Simulation summary

TaNb3PN3 in Pm / DFT (PBEsol) / formation energy -1.08 eV/atom
Si4C3Ge in P63mc / HSE06 hybrid DFT / theoretical widest gap near the Fermi level 0.651 eV / theoretical gap between filled and empty levels 0.651 eV